First-principles data

| Compound | Space group | System | Method | Remark | Result |
|---|---|---|---|---|---|
| m-HfO2 (122) twin boundary | - | - | DFT-PBEsol | not checked against measurements | grain boundary formation energy 1.259 J/m2 |
| polar Pca2₁ ZrO2 containing Y on 6.25% of cation sites together with compensating O-site vacancies on 1.56% of O sites | - | cell and ions relaxed to zero stress, single Zr30Y2O63 SQS cell, single-domain state, 1 along the long axis, 3 along P measured from the fluorite phase | DFT-HSE06 | not checked against measurements | second-order elastic constant C11 335 GPa; second-order elastic constant C22 388 GPa; second-order elastic constant C33 388 GPa; second-order elastic constant C23 129 GPa; second-order elastic constant C13 101 GPa; second-order elastic constant C12 133 GPa |
| InGaZnO4 | P2/m | S on O's site, Ga and Zn ordered in rows, charge +3, spin 1/2, on the O site with 3 In and 1 Zn at a mean 2.12 Å, about C1 symmetry, nucleus: Zn with 3 O at 1.85 to 1.99 Å and 1 S at 2.37 Å, 2.37 Å from the atom with the most spin | DD-PBE0 on HSE06 geometries | this charge is never the stable one; the isotropic part lacks core polarization | ⁶⁷Zn Fermi contact parameter a -3.10 MHz; ⁶⁷Zn anisotropic hyperfine constant b (A∥ = a + 2b) 3.11 MHz |
| the gas-phase dissociative ionization e⁻ + Ir(Me-amd)(CO) → Ir(Me-amd)⁺ + CO + 2 e⁻ | - | Me-amd: N,N'-dimethylacetamidinato | r2SCAN-D4//ωB97X-D3(BJ) | not checked against measurements | thermodynamic threshold (T = 0 K) 9.50 eV |
| (101) surface of α-cristobalite SiO2 with 4.9 Q³ silanols/nm² | - | gain peak (mostly the bend of OH bonded to Hf and Si) in the infrared difference spectrum (after less before, reacting groups only, field normal to the surface, 20 cm-1 line width) of the step O-HfCl3* + N2H4 → O-HfCl2(NHNH2)* + HCl (earlier: HfCl4 binds at O-H and loses Cl as HCl), 1.6 nm² per periodic cell | r2SCAN+rVV10 | not checked against measurements; the product may have lower forms | per-cell gain in infrared absorption intensity, given as that of one equally tall line 350 km/mol |
| antipolar orthorhombic (Pbca) ZrO2 doped with 6.25 cat.% Pb, charge-compensated by oxygen vacancies on 3.12% of the O sites | - | σ = 0, single SQS configuration, Zr30Pb2O62 | HSE06 on r2SCAN+rVV10 geometries | not checked against measurements | ΔE vs. Pca2_1 -6.9 meV per formula unit |
| gaseous SnMe3Et | - | name: ethyltrimethyltin | binary-encounter-Bethe (BEB) theory on Hartree-Fock orbitals with an ωB97M-V threshold | not checked against measurements | total electron impact ionisation cross-section at 70 eV 18.6 Å²; total electron impact ionisation cross-section at 100 eV 17.8 Å²; total electron impact ionisation cross-section at 200 eV 13.8 Å²; total electron impact ionisation cross-section at 500 eV 7.90 Å²; total electron impact ionisation cross-section at 1000 eV 4.74 Å² |
| aqueous cleavage of the Si-N bond of Si(NH2)2(OH)-NHSiH3 (a cluster model of silicon nitride) by HO2⁻ (keeping its O-O bond) | - | 3 additional explicit water molecules, 1 M etchant, associative mechanism | PBE0-D3(BJ)/SMD//B3LYP-D4 | this method missed its lab check; in ωB97M-V/SMD it lies below a neighboring minimum, so is no barrier from that side | ΔG(separated reactants → TS2) at 25 °C (H transfer) 21.9 kJ/mol |
| gas-phase ion-pair formation e⁻ + AlH(OEt) → Al(OEt)⁺ + H⁻ + e⁻ | - | - | r2SCAN-D4//ωB97X-D3(BJ) | not checked against measurements | thermodynamic threshold (T = 0 K) 9.38 eV |
| one Mo atom on free-standing monolayer 1H-MoS2 with Re in place of one Mo | - | at its deepest site | r2SCAN+rVV10 | a lower state that displaces an atom of the sheet isn't counted | net spin moment 1 μB |
| CH3CH2CH2C_ads → CH3CH2CHC_ads + H_ads on silicon-terminated NbSi2(10-12) | - | - | r2SCAN+rVV10//rev-vdW-DF2 | not checked against measurements | reaction energy for separately adsorbed reactants and products -0.06 eV |
| alpha-Al2O3 | R-3c | vacancy of O, net spin 0 μB at charge 0 and 1 μB at charge -1 | HISS | one charge is never the lowest (negative U); such values missed their lab check | vertical electron photoionization energy of the defect in charge state -1 2.78 eV; vertical photoluminescence energy for hole capture at charge -1 6.66 eV |
| hydroxylated monoclinic ZrO2(-111), with 4.5 bridging OH per nm² | - | inhibitor layer of pyridine (bound by pyridine → pyridine*), 1.33 nm² cell, 0.8 molecules per nm² | transition-state theory on optB88-vdW//r2SCAN+rVV10 | r2SCAN+rVV10 missed its lab check on layers' densities and losses; this layer may not form | decadic logarithm of the molecular desorption rate constant in s⁻¹ at 150 °C 4.3; decadic logarithm of the molecular desorption rate constant in s⁻¹ at 250 °C 6.7; decadic logarithm of the molecular desorption rate constant in s⁻¹ at 350 °C 8.4; decadic logarithm of the molecular desorption rate constant in s⁻¹ at 450 °C 9.5 |
| pair of neutral Mo and Ba atoms in vacuum | - | head-on impact, CM-frame energies, lowest electronic state obtained | scalar-relativistic r2SCAN | not checked against measurements | closest-approach distance at 1000 eV 0.713 Å; closest-approach distance at 3000 eV 0.513 Å |
| AlMeCl2 adsorbed on bare Ru(0001) | - | molecularly adsorbed at 0.99 per nm² | rev-vdW-DF2 | the same calculation in r2SCAN+rVV10 missed its lab check; counts from the monomer, though the vapour can be largely dimers; at best metastable, as a reacted form is lower in r2SCAN+rVV10 | E_ads (negative for stable adsorption) -2.25 eV |
| a-In-Ga-O (cation ratio In:Ga = 1:2) | - | O atom (bonded to 1 In and 2 Ga; 3.77 Å from the defect) at interstitial H (charge +1; as a hydroxyl; nearest metals Ga at 2.4 Å, Ga at 2.5 Å, In at 2.6 Å, In at 2.9 Å and In at 3.1 Å) | HSE06 on r2SCAN geometries | such values missed their lab check; a learned potential made the glass | nuclear quadrupole coupling constant C_Q of ¹⁷O 6.73 MHz |
| CoSi2 | - | A step (close-packed, with a square microfacet) on the (111) surface, fluorite structure, unreconstructed, terrace ending in a whole Si-Co-Si layer, one layer high, from the vicinal (113) surface with terraces 5.4 Å wide, lowest-energy edge termination in PBEsol at midway chemical potentials, whose least coordinated atom is Si with 5 neighbours, with 1 more Si atom per period than the crystal and its terraces would have | r2SCAN+rVV10 on rescaled PBEsol geometries | this method missed its lab check | E_step per period (μ halfway between the pure-element limits) 923 meV; step formation energy β per unit length (chemical potentials halfway between the elemental limits) 245.9 meV/Å; formation energy per step period at the chemical potential of elemental cobalt 1247 meV; formation energy per step period at the chemical potential of elemental silicon 598 meV |
| amorphous phase of In-Ga-Zn-O with 1:1:4 cation stoichiometry | - | O atom (neighbours Zn at 1.87 Å (which has 4 O), Zn at 2.07 Å (4 O), In at 2.10 Å (5 O), Zn at 2.44 Å (5 O); 3.99 Å from the defect) at an O vacancy (charge 0; the missing O was bonded to 1 Ga and 2 Zn; nearest metals Ga at 1.5 Å, Zn at 1.7 Å, Zn at 1.7 Å, Zn at 3.4 Å and Zn at 3.4 Å) | HSE06 on r2SCAN geometries | such values missed their lab check; a learned potential made the glass | nuclear quadrupole coupling constant C_Q of ¹⁷O 3.05 MHz; electric field gradient asymmetry parameter 0.63 |
| GaN(10-10) with one NH2 on each surface Ga atom and one H on each surface N atom | - | surface Ga atom (bonded to 4 N; 1.7 Å below the surface's top heavy atom; one of 6 alike) | PBEsol ΔSCF on r2SCAN+rVV10 geometries | its lab check passed, but had no case like this; its calibration, in a metal, may not carry over | Ga 2p3/2 core ionization energy (vacuum-level reference, calibrated using one measured peak) 1120.92 eV |
| Heusler InNi2Sc | - | r2SCAN-optimized geometry | HSE06 + Boltzmann transport with a constant mean free path | the same calculation in r2SCAN missed its lab check | 295 K ordinary Hall coeff. (low field, − for electrons, + for holes) 0.881 ×10⁻¹⁰ m³/C |
| (0001)-oriented wurtzite Al0.67Sc0.33N between shorted (111)-oriented platinum electrodes | - | 8 cation planes thick, ordered alloy with zigzag chains of the rarer cation, fcc Pt strained to fit the film, abrupt single-domain model, with 1/3 N added for each outermost cation at its top interface, at the top electrode | LDA on r2SCAN+rVV10 geometries | the same calculation in r2SCAN+rVV10 missed its lab check; includes any change in the interface's bonding | change in electron Schottky barrier height on polarization reversal (P away from minus toward the electrode) 0.07 eV |
| bare Ir(111) surface | - | C atom (bonded to 2 O and C, and to Ir of the surface) of intact adsorbed CF3COOH, θ = 0.98 nm⁻² | r2SCAN ΔSCF on r2SCAN+rVV10 geometries | not checked against measurements | C 1s binding energy shift with respect to C bound to 2 O and another C in gaseous CF3COOH (adsorbate-free surface's work function added) -4.41 eV; initial-state (IS) contribution to the C 1s core-electron binding energy (CEBE) shift from C coordinated by 2 O and one C in gaseous CF3COOH, corrected by adding the adsorbate-free substrate's work function -0.38 eV; core-hole screening contribution to the C 1s XPS shift from C coordinated to 2 O and C in CF3COOH vapor with the pre-adsorption surface work function added -4.03 eV |
| gaseous Si(iBu)F3⁻ | - | doublet, anion of: trifluoro(isobutyl)silane | ωB97X-D3(BJ) | the ion is at best metastable | maximum F-Si-F angle 164 degrees |
| transition state for the gas-phase silylation reaction TaBr5 + SiH2Cl2 → Ta(SiHCl2)Br4 + HBr | - | singlet reaction channel | ωB97X-D3(BJ) | - | modulus of the imaginary frequency ω‡ 307 cm-1; net charge of the first reactant fragment from Hirshfeld population analysis 0.09 e |
| bare TiN(100) | - | surface N atom (bonded to 5 Ti, and to Si of the adsorbate; level with the adsorbate-free surface's top heavy atom; one of 2 alike) beside reacted trisilylamine (rearranged), coverage 0.86 per nm² | r2SCAN ΔSCF on r2SCAN+rVV10 geometries | its lab check passed, but had no case like this; other products may be lower | N 1s core-level binding energy relative to EF (calibrated against one experimental peak) 397.11 eV; N 1s chemical shift referenced to the substrate's own N 1s line -0.11 eV; initial-state contribution to the substrate-referenced nitrogen 1s binding-energy shift -0.24 eV; relaxation contribution to the N 1s chemical shift with respect to the substrate peak 0.13 eV |
| Y-doped wurtzite AlN with Y on 8.33% of cation sites, filling adjacent (0001) planes one after another | - | Al44Y4N48 supercell, zero stress | r2SCAN+rVV10 | - | ε11^S (static, ⊥ c) 8.58; static dielectric constant along c at fixed strain 9.79 |
| one added water molecule (whole or as two hydroxyls) in amorphous In-Zn oxide (In:Zn = 1:2) | - | - | DFT-r2SCAN | a learned potential made the glass; not checked against measurements, and a related check on crystals missed | standard deviation over sites beside voids of the energy as two hydroxyls less that as the whole molecule 0.39 eV |
| c-CCHCHCHCH/Cu(111) | - | - | rev-vdW-DF2 | - | shortest interfacial C–Cu bond, adsorbate C to surface Cu 1.98 Å; largest C-C bond length inside the adsorbate 1.46 Å; intra-adsorbate C–H bond length 1.09 Å |
| gaseous Ir(CO)(PMe3) | - | name: carbonyl(trimethylphosphine)iridium | binary-encounter-Bethe (BEB) theory on Hartree-Fock orbitals with an ωB97M-V threshold | not checked against measurements; Hartree-Fock's electronic state may differ from DFT's | total electron impact ionisation cross-section at 8 eV 0.130 Å²; total electron impact ionisation cross-section at 10 eV 0.835 Å²; total electron impact ionisation cross-section at 12 eV 2.10 Å²; total electron impact ionisation cross-section at 15 eV 4.20 Å²; total electron impact ionisation cross-section at 20 eV 8.50 Å²; total electron impact ionisation cross-section at 30 eV 15.0 Å² |
| Rh | Fm-3m | P trapped at a vacancy, P next to 12 Rh, including the vacancy's formation, P taken from P2 gas | r2SCAN+rVV10 on rescaled r2SCAN geometries | not checked against measurements | heat of solution without zero-point correction -1.47 eV |
| P63mc ZnO containing 2.6×10²¹ cm⁻³ of Si_Zn substitutional defects (6.25% of Zn sites) | - | neutral dopants in a periodic supercell, undoped r2SCAN lattice parameters, without SOC | DFT-r2SCAN | not checked against measurements | doping-induced shift of the lowest sublevel of the split valence band edge -0.691 eV; spectral weight of the lowest VBM-derived level 8 %; doping-induced shift of the second-lowest sublevel of the split valence band edge -0.032 eV; spectral weight (SW) of the second lowest of the levels split from the top of the valence band 67 % |
| amorphous Si3N4 with 4.3×10¹⁴ cm⁻² NH2 and 4.3×10¹⁴ cm⁻² NH | - | (1-ethyl-1,4-cyclohexadiene)(ethylbenzene)ruthenium adsorbed on a full inhibitor layer of acetic acid (bound by AcOH + NH2* → C2H3O2* + NH3; 4.3 per nm²), in-plane cell area 1.16 nm² | r2SCAN+rVV10 | crowded by its periodic images; one patch of a glass that a learned potential made; the slab has a lower form | shortest H···H distance between the molecule and an inhibitor 2.13 Å; precursor Ru height above the top non-hydrogen atom of the undisturbed layer 1.7 Å; total Bader charge of the adsorbed molecule 0.02 e |